Simulation summary

Q: What does r2SCAN with HSE06 band edges give for a Ta interstitial defect (Ta_i) in cubic lanthanum sesquioxide (Ia-3) (remark: a lower state may be missing; an unsure finite-size correction; a charge may not be stable; such peaks were too low in GaN)?
A: The emission peak if radiative (hole capture at charge +4) is 2.08 eV.

Task: estimate the r2SCAN with HSE06 band edges result for B at the P position (B_P) in ordered Ga0.75Al0.25P (P-43m) (alloy with an ordered atomic arrangement) (remark: such peaks were too low in GaN).
Answer: emission peak if radiative (electron capture at charge -1) 1.16 eV

Task: estimate the r2SCAN with HSE06 band edges result for a Cr interstitial defect (Cr_i) in zinc blende ZnS (F-43m) (remark: a lower state may be missing; such peaks were too low in GaN).
Answer: emission peak if radiative (electron capture at charge +2) 1.57 eV

Task: estimate the r2SCAN with HSE06 band edges result for Ru on Ge's site in rutile GeO2 (P42/mnm) (remark: such peaks were too low in GaN).
Answer: emission peak if radiative (electron capture at charge +1) 1.84 eV

Task: estimate the r2SCAN with HSE06 band edges + a polaron self-interaction correction result for Sr at the Zr position (Sr_Zr) in zircon-type ZrSiO4 (remark: a charge may not be stable; such peaks were too low in GaN).
Answer: emission peak if radiative (electron capture at charge -1) 4.00 eV

Task: estimate the r2SCAN with HSE06 band edges result for Pb substituting for Ce in cubic CeO2 (remark: such peaks were too low in GaN).
Answer: emission peak if radiative (hole capture at charge -2) 1.50 eV

Q: What does r2SCAN with HSE06 band edges + a polaron self-interaction correction give for Sc at the B position (Sc_B) in zinc blende boron nitride (remark: such peaks were too low in GaN)?
A: The emission peak if radiative (electron capture at charge +1) is 5.01 eV.

Task: estimate the r2SCAN+rVV10 with HSE06 band edges result for As at the Ga position (As_Ga) in ordered Ga0.5Al0.5Sb (P-4m2) (alloy with an ordered atomic arrangement) (remark: such peaks were too low in GaN).
Answer: emission peak if radiative (electron capture at charge +1) 0.49 eV

Q: What does r2SCAN with HSE06 band edges give for Mn at the Bi position (Mn_Bi) in ferroelectric strontium bismuth tantalum oxide (remark: such peaks were too low in GaN; this method missed its lab check on levels)?
A: The emission peak if radiative (electron capture at charge +1) is 0.85 eV.